compound, symmetry, system, method, remark, result
diamond-cubic Ge, Fd-3m, "Ru on Ge's site, at the measured lattice, charge -1, spin 1/2, about C3v symmetry, nucleus: Ge with 4 Ge at 2.44 to 2.45 Å, 7.94 Å from the atom with the most spin, mean of 3 alike", r²SCAN on HSE06 geometries, sensitive to the k-mesh, Voronoi spin population of the atom 0.012 electrons
gas-phase dissociative ionization e⁻ + Ru(vtms)(CO)3 → Ru(vtms)(CO)2⁺ + CO + 2 e⁻, -, vtms: vinyltrimethylsilane, ωB97M-V//ωB97X-D3(BJ), not checked against measurements; far from the other functionals, reaction threshold energy from thermochemistry at 0 K 7.84 eV
bare TiN(100), -, "reaction ZnEt* → Zn* + Et* (further dissociation; following ZnEt2 → ZnEt* + Et*; the grafted Zn is bonded to one N of the surface), 1.16 nm² cell", transition-state theory on RPBE//r²SCAN+rVV10, not checked against measurements; this method's largest rise lies between other states, "log10 k (s⁻¹) for barrier crossing from the initial state of the path, 100 °C 11.5; log10 k (s⁻¹) for barrier crossing from the initial state of the path, 200 °C 11.7; log10 k (s⁻¹) for barrier crossing from the initial state of the path, 300 °C 11.8; log10 k (s⁻¹) for barrier crossing from the initial state of the path, 400 °C 11.9"
8-formula-unit BaTiO3 perovskite supercell with 2 Y substituted for Ba and 2 Al for Ti, -, "one quasi-random cell, stress-free, space group Cm, pseudocubic axes a ≤ b ≤ c", PBEsol on r²SCAN+rVV10 geometries, not checked against measurements, ⟨Z*aa⟩ of Ti 6.35 e; average Born effective charge of Ti along the b axis 6.35 e; ⟨Z*cc⟩ of Ti 6.01 e; ⟨Z*aa⟩ of Al 3.92 e; average Born effective charge of Al along the b axis 3.92 e; ⟨Z*cc⟩ of Al 3.10 e
non-crystalline Ga-Zn oxide of metal composition Ga:Zn = 1:2, -, "O atom (neighbours Ga at 1.87 Å (which has 4 O), Ga at 1.88 Å (4 O), Ga at 1.91 Å (4 O)), defect-free, quenched sample 3, 1 eV broadening, energy scale calibrated to ZnO's measured peak", LAK with a full core hole on r²SCAN geometries, such values missed their lab check; a learned potential made the glass, "rising-edge energy at 0.25 Mb in the O K-edge absorption spectrum 533.21 eV; E_centroid (O K-edge XAS, 528–548 eV) 538.46 eV; position of the 1st of 2 absorption peaks at the O K edge 535.7 eV; O K-edge absorption peak energy (2nd of 2 peaks) 546.2 eV"
amorphous In-Ga-Zn oxide (In:Ga:Zn = 10:1:1), -, "In atom (bonded to 5 O; 3.70 Å from the defect) at an O vacancy (charge +2; the missing O was bonded to 4 In; nearest metals In at 2.1 Å, In at 2.2 Å, In at 2.5 Å, In at 2.6 Å and Zn at 3.4 Å)", DFT (r2SCAN), "such values missed their lab check, which had only other elements; a learned potential made the glass", C_Q (e²qQ/h) of ¹¹⁵In 322 MHz; ηQ 0.38
layered hexagonal (held flat) GaN with Li on 8.33% of the cation sites and Ti on 16.7% of the cation sites, -, "stress-free, one quasi-random Ga36Ti8Li4N48 cell", DFT (LDA), not checked against measurements, lattice parameter a 3.324 angstrom; c-axis length 4.489 angstrom
"H-saturated Si(100)-2×1 (two H per dimer, one on each Si)", -, "band of the skeletal bend at CH bonded to two C and Si (mixed with the skeletal bend at CH bonded to two C; the higher in wavenumber of 2 such; one mode per cell) at the reacting site after the step Si-H* + CoCp2 → Si-C5H5* + CoH(C5H5), 1.2 nm² cell", DFT-PBEsol, the product may have lower forms, harmonic frequency ω 814 1/cm
polar orthorhombic (Pca21) HfO2 with Y on 12.5% of the cation sites and compensating vacancies on 3.12% of the O sites, -, "(001) film at +2% biaxial strain, one quasi-random Hf28Y4O62 cell, uniform polarization reversal with the polar and spacer layers swapping roles", DFT (LDA), not checked against measurements, "switching barrier Eb 43.8 meV per formula unit; reaction energy of polarization switching, E_final − E_initial, without dopant rearrangement 32.0 meV per formula unit; Ps along c (ΔP/2) 41.9 μC/cm2"
"hydroxylated α-cristobalite SiO2(101) (single silanols, 4.9 OH/nm²)", -, "band of the O-H stretch of weakly hydrogen-bonded OH bonded to Hf and Si (one mode per cell) at the reacting site after the step O-HfBr3* + H2S → O-HfBr2(SH)* + HBr (earlier: HfBr4 binds at O-H and loses Br as HBr), 1.6 nm² cell", r²SCAN+rVV10, the product may have lower forms, "bond length averaged over the stretching bonds 0.975 angstrom; interatomic force constant along the bond axis, from the Cartesian Hessian 44.0 eV/Å²; hydrogen-to-oxygen distance in the hydrogen bond 2.32 angstrom"
"amorphous Si40O70 (SiOₓ, x = 1.75)", -, "reaction Si-O + HBr → Si-Br + H-O of one molecule with one Si-O bond, at one 1.63 Å bond picked for a low transition state, with the attacked Si bonded to 3 O and 1 Si, and the leaving O to 2 Si at an angle of 129° to the bond", transition-state theory on r²SCAN+rVV10, "not checked against measurements; the glass is a bond-switching model; the highest of 2 saddles; rough, as the saddle's unstable mode wasn't resolved; no tunnelling or back reaction", "log10 of the pre-exponential factor in s⁻¹ at 900 °C, including the zero-point contribution 10.5"
MoCl5 adsorbed on bare In0.5Ga0.5As(110), -, "coverage 0.69 per nm², intact", RPBE-D3//r²SCAN+rVV10, "the same calculation in r2SCAN+rVV10 missed its lab check; partly dissociated, with a bond stretched by over 18%; the alloy is an ordered stand-in", ΔE_ads (negative means binding) -1.82 eV